First-principles data

crystal; case; method; remark; adsorption energy before reaction (negative if bound) [eV]; reaction energy (from the separated reactants to the product) [eV]
clean (2×1)-reconstructed Si0.5Ge0.5(001) under −2.0% epitaxial strain, matched to Si; reaction PH3(g) → PH2* + H* (dissociative adsorption) at the two atoms of one dimer (bare Si and bare Si), 2.36 nm² slab cell; r2SCAN+rVV10; "not checked against measurements; one random arrangement of the alloy"; -1.38; -2.30